First-principles data

Within transition-state theory on RPBE//r2SCAN+rVV10, the reaction SiCl4 → SiCl3* + Cl* (dissociative adsorption) on bare α-Al2O3(0001) (1.37 nm² cell) (remark: r2SCAN+rVV10 missed its lab check on barriers) is found to have a base-10 logarithm of the forward reaction rate (s⁻¹ per vacant site) for the gaseous reactant at 1 Torr and 100 °C of -15.3, a base-10 logarithm of the forward reaction rate (s⁻¹ per vacant site) for the gaseous reactant at 1 Torr and 200 °C of -11.8, a base-10 logarithm of the forward reaction rate (s⁻¹ per vacant site) for the gaseous reactant at 1 Torr and 300 °C of -9.5 and a base-10 logarithm of the forward reaction rate (s⁻¹ per vacant site) for the gaseous reactant at 1 Torr and 400 °C of -7.9. One He atom in amorphous-phase As$_2$Se$_3$ (at rest in the deepest energy well of a single cell, centered 3.1 Å from the closest atom of the undisturbed matrix, with a closest contact of 3.20 Å between He and As) was studied in r2SCAN+rVV10 (remark: a learned potential made the glass), where its highest harmonic vibrational wavenumber of the guest in the rigid glass equals 180 cm^-1, its rigid-host harmonic frequency ω of guest mode 2 (in descending order of frequency) equals 100 cm^-1 and its guest harm. vib. freq. (3rd highest, glass fixed) equals 70 cm^-1. Within HSE06 on r2SCAN geometries, an O atom (bonded to 2 In and 1 Ga; 2.69 Å from the defect) at interstitial H (charge -1; as H on metal; nearest metals Ga at 1.6 Å, In at 2.0 Å, Zn at 3.0 Å, Ga at 3.1 Å and In at 3.5 Å) in amorphous In-Ga-Zn oxide (In:Ga:Zn = 2:3:1) (remark: such values missed their lab check; a learned potential made the glass; usually not the lowest form at this charge; includes a lasting rearrangement of the glass) is found to have a ¹⁷O QCC (C_Q) of 5.71 MHz. Within LAK ΔSCF on r2SCAN geometries, a Zn atom (with a share of the trapped electrons; neighbours O at 1.96, 2.01 and 2.16 Å; nearest metal Ga at 2.61 Å; 1.9 Å from the defect) at an O vacancy holding one H (charge -1; as H on metal; the missing O was bonded to 1 Ga and 3 Zn; nearest metals Ga at 1.7 Å, Zn at 1.9 Å, Zn at 2.1 Å, Zn at 2.3 Å and Ga at 3.5 Å) in amorphous Ga-Zn oxide (Ga:Zn = 1:2) (remark: not checked against measurements; a learned potential made the glass; metals trap two of the electrons, and in HSE06 such forms are almost never as stable as charge +1; without the cell's charged background, about 0.2 eV higher per unit of positive charge) is found to have a Zn 2p core-level binding energy shift relative to the Zn average in the defect-free film of -0.12 eV. gaseous HfF4(NCMe) (name: (acetonitrile)tetrafluorohafnium) was studied in ωB97M-V//ωB97X-D3(BJ), where its contribution of nitrogen 2p atomic orbitals to the molecular orbital holding the excess electron in the rearranged anion equals 39 %, its contribution of carbon 2p atomic orbitals to the molecular orbital holding the excess electron in the rearranged anion equals 28 %, its contribution of hafnium 5d atomic orbitals to the molecular orbital holding the excess electron in the rearranged anion equals 9 %, its contribution of carbon 2s atomic orbitals to the molecular orbital holding the excess electron in the rearranged anion equals 8 %, its part of the additional electron's orbital in the structurally rearranged anion not attributable to the isolated atoms' occupied shells equals 8 % and its root-mean-square radius of the orbital occupied by the excess electron in the rearranged anion equals 1.7 angstrom. a substrate-free ZrO$_2$ film with a thickness of 6 cation layers, cut parallel to the (001) plane of the polar Pca21 crystal (polar axis along c, 1×2 supercell (53 Å²) with 2 OH⁻ adsorbed on the positive surface and 2 H⁺ on the negative surface, 1 Be substituting for Zr and 1 oxygen vacancy, dopants in the outermost cation layer of the negative polar surface) was studied in r2SCAN on r2SCAN+rVV10 geometries (remark: the same calculation in r2SCAN+rVV10 missed its lab check; includes a rearrangement of a face with the dopants in the middle), where its E$_{seg}$(Be) vs. slab center, negative means segregation is favored equals -1.225 eV per Be. Within r2SCAN on r2SCAN+rVV10 geometries, an O atom (bonded to C and Al, and to Cu of the surface) of intact adsorbed AlMe2(OiPr) on bare (111)-oriented copper surface (areal coverage of 0.67 per square nanometer) is found to have a ground-state Bader charge of O of -1.33 e, a Bader charge on O in the core-hole state, including the charge of the hole of -0.81 e and a number of electrons gained by the adsorbate on core-hole formation from Bader analysis, which overestimates the charge transfer of 0.43. An O atom (bonded to C and Hf; accepting an H bond from N; one of 4 alike) of intact adsorbed Hf(OMe)4 on amorphous Si2N2O with 1.7 NH2, 3.4 OH and 3.4 NH per nm² (coverage 0.85 per nm²) was studied in r2SCAN+rVV10 (remark: one small patch, and a learned potential made the glass; the surface is metastable, as it has a lower form), where its O-C bond distance equals 1.41 angstrom, its O-Hf bond distance equals 1.94 angstrom, its H-to-acceptor distance in the hydrogen bond received from nitrogen equals 2.26 angstrom and its vertical offset Δz from the highest non-H atom of the pre-adsorption surface equals 0.9 angstrom. A surface O atom (bonded to H and Zn, and to In of the adsorbate; donating an H bond to O; 0.5 Å above the adsorbate-free surface's top heavy atom) beside the adsorbed product of the step O-InMe(dmp)* + H2O → O-In(OH)(dmp)* + CH4 (earlier: InMe2(dmp) binds at O-H and loses Me as CH4; dmp = 3-dimethylaminopropyl) on hydroxylated wurtzite ZnO(0001) (5.6 bridging OH/nm²) (areal coverage of 0.92 per square nanometer) was studied in HSE06 ΔSCF on r2SCAN+rVV10 geometries (remark: its lab check passed, but had no case like this; the slab has an unscreened polarization field; the slab's own field lowers the top's lines by roughly 0.2 eV against the substrate's; the product may have lower forms), where its O 1s core ionization energy (relative to the vacuum level of the surface with no adsorbate, calibrated using one experimental peak) equals 533.98 eV and its O 1s core-level shift with respect to the substrate line equals 0.86 eV. cubic SrTiO$_3$ (Pm-3m) with a 12.5% Ta fraction on the Ti sublattice (2.1×10²¹ cm⁻³) (periodic neutral impurities, r2SCAN lattice of the undoped host, spin-orbit coupling neglected) was studied in HSE06 on r2SCAN geometries (remark: not checked against measurements; forms that distort the whole host were lower), where its impurity potential seen by electrons 0.09 eV from E$_C$ at a crystal momentum transfer of 0.80 Å⁻¹ (rms matrix element × V$_{cell}$) equals 21 eV Å³. Within B3LYP-D4/C-PCM, the aqueous cleavage of the Si-H bond of SiH(CH3)2-H (a cluster model of hydrogen-rich SiC or SiCO) by water (direct mechanism in pure water, no adduct, 3 extra explicit H2O) (remark: this method missed its lab check) is found to have a free energy rise between the two structures that determine the ωB97M-V barrier (25 °C) of 163.2 kJ mol⁻¹. Within r2SCAN ΔSCF on r2SCAN+rVV10 geometries, a C atom (in C2H6FSi; bonded to 3 H and Si) of reacted SiMe3F (split into C2H6FSi (on Mo) and CH3 (on Mo)) on bare (110)-oriented molybdenum surface (areal coverage of 0.89 per square nanometer) (remark: its lab check passed, but had no case like this; other products may be lower) is found to have an E$_B$(C 1s) (E$_F$ = 0, calibrated to one experimental line) of 284.30 eV.